Simulation summary

According to DFT-r2SCAN, the v(Rh)× defect in CoRh₂Ru in P4/mmm (32 atoms per supercell) has a mean outward shift of the defect site's first shell of neighbours of -0.033 Å and a largest shift of a host atom of 0.038 Å.
According to DFT-r2SCAN, the v(Y)× defect in CuGa₄Pd₃Y₂ in P4̄m2 (30 atoms per supercell) has a mean outward shift of the defect site's first shell of neighbours of -0.004 Å and a largest shift of a host atom of 0.125 Å.
At the DFT-r2SCAN level, the K(Cs)× defect in CdCsF₅K₂ in Immm (36 atoms per supercell) shows a mean outward shift of the defect site's first shell of neighbours of -0.003 Å and a largest shift of a host atom of 0.456 Å.
According to DFT-r2SCAN, the v(Pt)× defect in InPt₃ in P6₃/mmc (24 atoms per supercell) has a mean outward shift of the defect site's first shell of neighbours of -0.047 Å and a largest shift of a host atom of 0.131 Å.
According to DFT-r2SCAN, the P(As)× defect (site 1 of 2) in As₂In₆P₃Sb in P1 (36 atoms per supercell) has a mean outward shift of the defect site's first shell of neighbours of -0.062 Å and a largest shift of a host atom of 0.066 Å.
According to r2SCAN+D3(BJ), the v(Zr)× defect in S₂SnTe₂Zr in P3̄m1 (24 atoms per supercell) has a mean outward shift of the defect site's first shell of neighbours of 0.107 Å and a largest shift of a host atom of 1.781 Å.
At the DFT-r2SCAN level, a neutral Li vacancy in LiScTi2O6 in R3 (40-atom cell) shows a mean outward shift of the defect site's first shell of neighbours of 0.094 Å and a largest shift of a host atom of 0.122 Å.
According to DFT-r2SCAN, the Si(Ga)× defect in BaCaGa₂Si₂ in P6₃/mmc (36 atoms per supercell) has a mean outward shift of the defect site's first shell of neighbours of -0.006 Å and a largest shift of a host atom of 0.217 Å.
According to DFT-r2SCAN, the v(Si)× defect (site 5 of 6) in ordered Sn₀.₁₂₅Ge₀.₁₂₅Si₀.₇₅ in P3m1 (32 atoms per supercell) has a mean outward shift of the defect site's first shell of neighbours of -0.499 Å and a largest shift of a host atom of 2.075 Å.
According to DFT-r2SCAN, the Pd(Pt)× defect (next to 4 Pd and 8 Pt) in NiPdPt₆ in P4/mmm (32 atoms per supercell) has a mean outward shift of the defect site's first shell of neighbours of -0.003 Å.
According to r2SCAN+D3(BJ), a neutral S vacancy (site 2 of 6) in Sn5S6Se4 in P3m1 (45-atom cell) has a mean outward shift of the defect site's first shell of neighbours of 0.080 Å and a largest shift of a host atom of 0.612 Å.
According to DFT-r2SCAN, a neutral Ti vacancy (site 1 of 3) in Ti5Ru6Al in Immm (24-atom cell) has a mean outward shift of the defect site's first shell of neighbours of -0.002 Å and a largest shift of a host atom of 0.070 Å.
According to DFT-r2SCAN, the v(In)× defect (site 1 of 2) in In₃Mg₁₂Pt in P4/mmm (32 atoms per supercell) has a mean outward shift of the defect site's first shell of neighbours of -0.002 Å and a largest shift of a host atom of 0.024 Å.
At the DFT-r2SCAN level, the v(Mn)× defect (next to 2 Co, 4 Ni and 6 Pd) in CoMn₂Ni₃Pd₂ in Pmm2 (32 atoms per supercell) shows a mean outward shift of the defect site's first shell of neighbours of -0.044 Å and a largest shift of a host atom of 0.114 Å.
According to DFT-r2SCAN, the Se(S)× defect (site 1 of 3) in Al₂S₅SeZn₃ in R3 (33 atoms per supercell) has a mean outward shift of the defect site's first shell of neighbours of 0.087 Å and a largest shift of a host atom of 0.091 Å.
According to DFT-r2SCAN, the v(Mo)× defect (12-fold site) in ordered W₀.₅Mo₀.₅ in R3 (32 atoms per supercell) has a mean outward shift of the defect site's first shell of neighbours of -0.048 Å and a largest shift of a host atom of 0.056 Å.
At the r2SCAN+D3(BJ) level, a neutral Se-on-W antisite (next to 2 S and 4 Se) in W2Mo3S4Se6 in Cm (30-atom cell) shows a mean outward shift of the defect site's first shell of neighbours of 0.115 Å and a largest shift of a host atom of 0.222 Å.
According to DFT-r2SCAN, the P(N)× defect (site 1 of 3) in B₅N₃P₂ in R3m (40 atoms per supercell) has a mean outward shift of the defect site's first shell of neighbours of 0.196 Å and a largest shift of a host atom of 0.287 Å.
At the DFT-r2SCAN level, the v(Al)× defect (site 2 of 3) in Al₃GaIn₃N₇ in R3m (42 atoms per supercell) shows a mean outward shift of the defect site's first shell of neighbours of 0.418 Å and a largest shift of a host atom of 0.478 Å.
According to r2SCAN+D3(BJ), a neutral Se vacancy (site 5 of 8) in ZrSn4S2Se8 in P1 (30-atom cell) has a mean outward shift of the defect site's first shell of neighbours of 0.288 Å and a largest shift of a host atom of 0.325 Å.
According to DFT-HSE06, the In(Ga)× defect (site 1 of 3) in Al₂As₆Ga₃In in Pm (48 atoms per supercell) has a mean outward shift of the defect site's first shell of neighbours of 0.132 Å and a largest shift of a host atom of 0.136 Å.
At the DFT-r2SCAN level, the v(Pt)× defect (next to 4 Au and 8 Pt) in AuPt₆W in P4/mmm (32 atoms per supercell) shows a mean outward shift of the defect site's first shell of neighbours of -0.040 Å and a largest shift of a host atom of 0.140 Å.
According to DFT-r2SCAN, the v(Mg)× defect (13-fold site) in Au₂Mg₄Zn in R3̄m (28 atoms per supercell) has a mean outward shift of the defect site's first shell of neighbours of -0.188 Å and a largest shift of a host atom of 0.883 Å.
According to DFT-HSE06, the v(S)× defect (site 3 of 3) in Ca₂S₄Sn in Ama2 (28 atoms per supercell) (remark: doubtful: the result may have an error that comes from the set-up or the analysis) has a mean outward shift of the defect site's first shell of neighbours of -0.414 Å.
According to DFT-r2SCAN, the v(Ga)× defect (site 1 of 2) in Ga₃N₆Sc₂Y in C2/m (36 atoms per supercell) has a mean outward shift of the defect site's first shell of neighbours of 0.147 Å and a largest shift of a host atom of 0.237 Å.
At the DFT-PBEsol level, the v(La)× defect in LaMnSi in P4/nmm (24 atoms per supercell) shows a mean outward shift of the defect site's first shell of neighbours of -0.040 Å and a largest shift of a host atom of 0.143 Å.
At the DFT-r2SCAN level, a neutral Sr vacancy in SrPdZnGa2 in I-4m2 (25-atom cell) shows a mean outward shift of the defect site's first shell of neighbours of -0.038 Å and a largest shift of a host atom of 0.185 Å.
According to DFT-r2SCAN, the Zr(Ni)× defect (site 1 of 2) in Ni₂O₆SnZr in R3 (40 atoms per supercell) (remark: not the ground state) has a mean outward shift of the defect site's first shell of neighbours of -0.009 Å and a largest shift of a host atom of 0.134 Å.
According to DFT-r2SCAN, the v(K)× defect in BaKSb in P31m (27 atoms per supercell) has a mean outward shift of the defect site's first shell of neighbours of -0.085 Å and a largest shift of a host atom of 0.250 Å.
At the rVV10 level, the v(Se)× defect (site 5 of 6) in Ga₇InSe₆Te₂ in P1 (32 atoms per supercell) shows a mean outward shift of the defect site's first shell of neighbours of 0.207 Å and a largest shift of a host atom of 0.631 Å.
According to DFT-r2SCAN, the v(P)× defect (site 1 of 3) in As₃GaIn₅P₃ in Pm (24 atoms per supercell) has a mean outward shift of the defect site's first shell of neighbours of -0.161 Å and a largest shift of a host atom of 0.606 Å.
At the DFT-r2SCAN level, the v(I)× defect (4-fold site) in Ba₄BiI₅ in Immm (30 atoms per supercell) shows a mean outward shift of the defect site's first shell of neighbours of -0.016 Å and a largest shift of a host atom of 0.035 Å.